Q: What does rev-vdW-DF2 give for Nb₂WSe₂S₄ (Cm, No. 8)?
A: The formation energy from the elements is -0.95 eV/atom.

Task: estimate the r2SCAN result for the (1 0 0) surface of Fe₁₁Rh₅ (P4/mmm, No. 123).
Answer: E_surf 2.57 J m-2

Task: estimate the HSE06 result for Be₁₅CdGe₁₆P₃₂ (P4̄, No. 81).
Answer: formation energy from the elements -0.32 eV/atom

Task: estimate the r2SCAN+U result for K₂Ni₃F₈ (R3̄m, No. 166).
Answer: bulk modulus K 52 GPa

Q: What does r2SCAN give for Sc₅Ge₂ (C2/c, No. 15)?
A: The mass density is 4.03 g/cm³, the decomposition energy (negative if stable) is 59 meV per atom, the atomisation energy per atom is 4.63 eV/atom and the electronic density of states at the Fermi level N(E_F) is 0.58 per eV per atom.

Task: estimate the r2SCAN result for ZnIn₂SnO₆ (R3, No. 146).
Answer: bulk modulus K 166 GPa

Task: estimate the r2SCAN result for La₂PtCu (Pmc2₁, No. 26).
Answer: mass density 8.86 g/cm³, decomposition energy (negative if stable) 13 meV per atom, atomisation energy per atom 5.08 eV/atom and electronic density of states at the Fermi level N(E_F) 0.87 per eV per atom

Q: What does r2SCAN+rVV10, Reuss's bound at 300 K give for Cd₂SnSiAs₄ (I4̄, No. 82)?
A: The r2SCAN Reuss-averaged bulk modulus at room temperature is 62.1 GPa.

Q: What does HSE06 give for CuGaSeS (I2₁2₁2₁, No. 24)?
A: The calculated minimum vertical gap between the valence and conduction bands is 1.74 eV and the calculated band gap including spin-orbit coupling is 1.71 eV.
Measurements on CuGaSeS (I-42d) find an optical gap of 1.92 eV (temperature not clearly stated, probably 77 K, absorption).

Q: What does r2SCAN+U give for Mg₂VO₃ (Immm, No. 71)?
A: The largest atom-resolved magnetic moment is 2.18 Bohr magnetons, the saturation magnetization is 0.00 T and the magnetic energy difference ΔE = E_other − E_FM (lowest-energy other order) is -173 meV per magnetic atom.

Task: estimate the r2SCAN+rVV10 result for C₄H₂O₃ (P2₁2₁2₁, No. 19).
Answer: formation energy from the elements -0.53 eV/atom

Q: What does G₀W₀@r2SCAN give for Ba2PdH4 (Pnma)?
A: The calculated direct–fundamental quasiparticle gap difference (G₀W₀, electron–hole interaction neglected) is 0.08 eV.